Computed values

Compound & Symmetry & Method & Bulk modulus [GPa] \\
\hline
Y$_{4}$IrTeSe$_{2}$ & No. 10 & r2SCAN+rVV10 & 69 \\
CaIrSb2 & P4/nmm & r2SCAN meta-GGA & 65 \\
Dy(HCO$_{2}$)$_{3}$ & No. 160 & r2SCAN meta-GGA & 95 \\
CsScUSe$_{5}$ & No. 63 & r2SCAN+rVV10 & 34 \\
LaMg$_{4}$Ag & No. 51 & r2SCAN meta-GGA & 46 \\
ScHfTi$_{2}$N$_{4}$ & No. 10 & r2SCAN meta-GGA & 265 \\
Ba$_{2}$CoRhO$_{6}$ & No. 139 & r2SCAN+U & 147 \\
MgTiCo2 & #225 & r2SCAN meta-GGA & 115 \\
SrHo$_{2}$S$_{4}$ & No. 62 & r2SCAN meta-GGA & 66 \\
Ni3AgN & #221 & r2SCAN meta-GGA & 207 \\
CaLaPd$_{4}$Sn$_{2}$ & No. 187 & r2SCAN meta-GGA & 76 \\
Ba$_{4}$PdAu$_{3}$ & No. 25 & r2SCAN meta-GGA & 33 \\
Ba$_{3}$InHf$_{2}$O$_{9}$ & No. 164 & r2SCAN meta-GGA & 145 \\
BiMnO(PO$_{4}$) & No. 14 & r2SCAN+U & 80 \\
ScTa$_{4}$Fe$_{5}$ & No. 123 & r2SCAN meta-GGA & 174 \\
CaZn2N2 & P-3m1 & r2SCAN meta-GGA & 135 \\
YScAg$_{6}$ & No. 12 & r2SCAN meta-GGA & 91 \\
CsCu$_{4}$S$_{3}$ & No. 123 & r2SCAN meta-GGA & 51 \\
Y$_{3}$TiGa$_{12}$ & No. 123 & r2SCAN meta-GGA & 78 \\
YbB$_{2}$C & No. 135 & r2SCAN meta-GGA & 164 \\
MnPd2Ag & P4/mmm & r2SCAN meta-GGA & 140 \\
TiNbPd & P4/nmm & r2SCAN meta-GGA & 159 \\
Ba2ErCu3O6 & #123 & r2SCAN meta-GGA & 107 \\
NaMn7O12 & Im-3 & r2SCAN+U & 201 \\
Sc$_{3}$V$_{2}$Si$_{3}$ & No. 193 & r2SCAN meta-GGA & 101 \\
Co5AlO8 & R-3m & r2SCAN+U & 214 \\
Na$_{3}$BO$_{3}$ & No. 14 & r2SCAN meta-GGA & 57 \\
YNi$_{2}$B$_{6}$ & No. 71 & r2SCAN meta-GGA & 224 \\
KRuTeO6 & P312 & r2SCAN meta-GGA & 59 \\
orthorhombic LaLuO$_{3}$ & - & r2SCAN meta-GGA & 155 \\
C$_{16}$H$_{23}$NO$_{8}$ & No. 1 & r2SCAN+rVV10 & 12 \\
Sr$_{6}$PdZn$_{5}$ & No. 65 & r2SCAN meta-GGA & 31 \\